An O atom (neighbours Ga at 1.82 Å (which has 4 O), Zn at 1.92 Å (4 O), In at 2.19 Å (6 O)) in amorphous oxide with a metal composition of In:Ga:Zn = 1:1:4 (defect-free, quenched sample 2, 1 eV broadening, energy scale calibrated to ZnO's measured peak) was studied in r2SCAN with a full core hole (remark: such values missed their lab check; a learned potential made the glass), where its onset of the O K-edge absorption (where the cross-section reaches 0.25 Mb) equals 531.82 eV, its centroid of the O K-edge absorption (over 528 to 548 eV) equals 538.32 eV, its peak energy of the O K-edge absorption (1st of 4 peaks) equals 534.5 eV, its peak energy of the O K-edge absorption (2nd of 4 peaks) equals 536.3 eV, its peak energy of the O K-edge absorption (3rd of 4 peaks) equals 538.7 eV and its peak energy of the O K-edge absorption (4th of 4 peaks) equals 541.0 eV. Ti(C2H5)I3* dissociation to Ti(C2H4)I3* + H* on the (110) face of the γ phase of TiAl, Al-terminated was studied in optB88-vdW//rev-vdW-DF2 (remark: the same calculation in rev-vdW-DF2 missed its lab check; further bonds break past the saddle), where its activation barrier from the adsorbed reactant equals 0.94 eV. Within r2SCAN-D4//ωB97X-D3(BJ), the gas-phase dissociation BH2(NEtMe) → BH(NEtMe) + H (remark: not checked against measurements) is found to have a bond dissociation energy at 0 K of 4.29 eV. The initial uptake of MoCl5 after the inhibitor pyridine (100 Pa; a full layer wherever it stays) on bare Mo(110) versus amorphous Si3N4 with 4.3 NH2 and 4.3 NH per nm² (precursor at 10 Pa) was studied in transition-state theory on r2SCAN+rVV10 (no better than guessing on published processes) (remark: this method missed its lab check on sticking probabilities; first steps on ideal surfaces, not a film's selectivity; one patch of a glass that a learned potential made; the limits are for a further step that takes 1 s or no time; the slab has a lower form; this approach missed its lab check on selectivity; uptake on Mo(110) may be too high; uptake on Si3N4 may be too high), where its lower limit of log10 of the uptake rate on Mo(110) over that on Si3N4 (550 °C) equals -4.1 and its upper limit of log10 of the uptake rate on Mo(110) over that on Si3N4 (550 °C) equals 0.5. the transition state for the gas-phase addition reaction RuO4 + BH3 → RuH(O)3(BH2O) (singlet path, step 2 of 2) was studied in ωB97X-V (remark: spin-contaminated), where its B-H distance (bond that the reaction breaks) equals 1.50 Å, its B-H Mayer bond order (bond that the reaction breaks) equals 0.29, its Ru-H distance (bond that the reaction forms) equals 1.73 Å, its Ru-H Mayer bond order (bond that the reaction forms) equals 0.55, its B-O distance (bond that the reaction forms) equals 1.43 Å and its B-O Mayer bond order (bond that the reaction forms) equals 0.94. The reaction [C4H9S]* + Hf(OtBu)4 → OtBu* + [C4H9S]Hf(OtBu)3 (Hf(OtBu)4 = tetrakis(tert-butoxo)hafnium) at a full inhibitor layer of butanethiol (bound by BuSH → C4H9S* + ½ H2; 5.7 per nm²), less one molecule per cell, on clean ruthenium (0001) surface (1.57 nm² cell) was studied in rev-vdW-DF2//r2SCAN+rVV10 (remark: not checked against measurements; a surface atom is drawn up, over an unknown barrier; an inhibitor lifts off the surface, over an unknown barrier; from a constrained structure, not a true saddle), where its transition-state energy (relative to the separated reactants) equals 6.16 eV and its activation barrier (from the adsorbed state) equals 6.87 eV. Within r2SCAN-D4//ωB97X-D3(BJ), gaseous HfFCl (name: chlorofluorohafnium) (remark: not checked against measurements) is found to have a vertical ionization energy of 7.92 eV, an adiabatic ionization energy of 7.38 eV, a vertical electron affinity of 1.02 eV, an adiabatic electron affinity of 1.09 eV and an anion vertical detachment energy of 1.28 eV. Within HSE06 on r2SCAN geometries, an In atom (bonded to 5 O; 2.12 Å from the defect) at an O vacancy holding one H (charge +1; as H on metal; the missing O was bonded to 4 In; nearest metals In at 2.0 Å, In at 2.1 Å, In at 2.2 Å, In at 2.8 Å and In at 3.7 Å) in amorphous In-Ga-Zn oxide (In:Ga:Zn = 4:1:1) (remark: such values missed their lab check, which had only other elements; a learned potential made the glass) is found to have a quadrupole coupling C_Q of ¹¹⁵In of -250 MHz.